[ωB97M-V//r2SCAN+rVV10] hexacoordinate site on the (01-12) face of GaF3, reaction Ga* + 3 F* + 3 C2H6(g) → Ga vacancy + Ga(C2H5)3(g) + 3 HF(g) at a top Ga atom (originally bonded to 6 F), A = 2.01 nm² per surface cell (remark: r2SCAN+rVV10 missed its lab check on which materials etch): overall reaction energy per atom removed = 7.39 eV
[PBEsol on rescaled r2SCAN geometries] Pd2Al3 (#164), free-standing (0001) nanofilm (thickness 3.1 nm), 30 atomic planes, both surfaces ending in Al 1.02 Å above the adjacent Pd plane as cut (remark: not checked against measurements): energy per atom relative to the bulk crystal at 0 K = 0.102 eV/atom, energy relative to bulk, normalised to the nominal surface area (T = 0 K) = 1.60 J/m²
[DFT (PBEsol)] substitutional Cl at the N site in an amorphous HfO2 stack between TiN(001) electrodes, interface 1, electrode-side interfacial plane, coordination 5 Ti, 8.6×10^13 cm^-2 (remark: one site in one model): Q_Bader(Cl) = -0.78 e
[DFT (r2SCAN)] TaN (#187), (10-11) facet, WC structure type, 17.2 Å relaxed slab, surface cell 1×1, cleavage spacing 1.59 Å, Ta/N terminated faces, at the N-terminated surface the Ta atom lying 2.13 Å below the outermost atom (remark: r2SCAN probably overstates the clean faces' magnetism): outward relaxation relative to the bulk-terminated position = 0.01 Å, lateral displacement relative to the bulk-terminated position = 0.01 Å, QTAIM atomic charge = 1.74 e, minimum Ta-N distance = 2.14 Å, local magnetic moment = 0.00 μ_B
[ωB97M-V//ωB97X-D3(BJ)] the gas-phase dissociation AlMe2(AsH3)⁻ (in loosely held pieces) → AlMe2⁻ + AsH3 (remark: not checked against measurements): energy change on dissociation at 0 K = 0.13 eV
[RPBE on r2SCAN+rVV10 geometries] (001)-oriented polar orthorhombic Hf0.5Zr0.5O2 (space group Pca2_1) between short-circuited titanium-terminated TiN(111) electrodes, 8 cation planes thick, ordered alloy, rock-salt TiN strained to fit the film, single domain, polarization counted from cubic fluorite, with Ga in place of all the outermost cations and 1/2 O removed for each outermost cation at its top interface, polarized away from the top interface (remark: the same calculation in HSE06 missed its lab check; an interface reacted; the film became distorted at an interface): φBn at the interface where P points from the electrode into the film = 1.97 eV, conduction-band offset from the electrode Fermi level (P toward the interface) = 0.30 eV, p-type Schottky barrier with polarisation pointing away from the interface = 2.21 eV, hole barrier height for polarization directed toward the interface = 3.89 eV
[ωB97M-V/SMD//B3LYP-D4] Si–F cleavage through HF-assisted water attack on SiH3-F in aqueous solution, with 3 extra explicit water molecules and 1 M etchant, via an associative route (remark: this method missed its lab check): ΔE_elec of the product complex vs. separated reactants = -5.8 kJ mol⁻¹
[DFT (r2SCAN)] interstitial Pt in amorphous InGaZnO4, charge state q = +2, lowest-energy site per supercell, averaged over supercells (remark: a learned potential made the glass): Bader charge of Pt = 0.81 e, M_tot = 0.0 μ_B